Compound  System  Theory  Shortest center-to-ligand Si-C distance [Å]  Longest Si–C distance from the central atom to a ligand [Å]  Interatomic distance d(Si-O) [Å]  θ_C-Si-C [deg]  θ_min(C–Si–O) [deg]  Largest angle subtended at Si by C and O [deg]
gaseous SiMe2(OMe)  name: methoxodimethylsilicon  ωB97X-D3(BJ)  1.870  1.881  1.659  111  105  110